Simulation summary

Q: What does perturbation theory (r2SCAN) give for rhombohedral Lu6MoO12 (R-3) (temperature: 900, bands: hse06, carriers: electrons, doping: 19)?
A: The high-frequency dielectric constant used as input to AMSET is 4.7.

Task: estimate the r2SCAN meta-GGA result for Y3GaS2 (Immm).
Answer: κ-weighted median phonon MFP (r2SCAN, BTE, 300 K) 60.6 nm, four-phonon (4ph) share of scattering among the phonons responsible for heat transport at 300 K from the Peierls–Boltzmann equation in r2SCAN 6.4 % and increase in κL from natural abundance to isotopically pure at 300 K in r2SCAN 1.3 %